Calculated properties

thermal ALD of CuAl2 on Al-terminated θ-CuAl2(001) from Cu(P(CH3)3)(acac), then AlH3(N(CH3)3) (doses: 10 Pa for 2 s then 100 Pa for 10 s, with 5 s purges, acac: acetylacetonate) was studied in a mean-field microkinetic model on RPBE//rev-vdW-DF2 (worse than guessing on published processes) (remark: this model missed its lab check; the precursor already loosens a ligand as it lands; the model has no sink for the precursor's carbon, so any that stays limits growth; saturation is unsure, as dense layers rebuild the surface; the cycles deposit an excess of the co-reactant's metal, with solid Al2O3 favoured; the co-reactant alone keeps depositing its own metal), where its net GPC (Cu, 100 °C) equals 0.00 atoms/nm², its net GPC (Cu, 200 °C) equals 0.00 atoms/nm² and its net GPC (Cu, 300 °C) equals 0.00 atoms/nm².
Within a mean-field microkinetic model on rev-vdW-DF2 (worse than guessing on published processes), thermal ALD of Cu on Cu(111) from [Cu(iPr-amd)]2, then O3, then H2 (doses: 10 Pa for 2 s then 100 Pa for 10 s then 100 Pa for 10 s, with 5 s purges, iPr-amd: N,N'-diisopropylacetamidinate) (remark: this model missed its lab check; the precursor already loosens a ligand as it lands; the model has no sink for the precursor's carbon, so any that stays limits growth; saturation is unsure, as dense layers rebuild the surface; no growth of Cu, with solid CuO favoured; that may be false, as this functional puts deposition too far uphill) is found to have a net GPC (Cu, 100 °C) of 0.00 atoms/nm².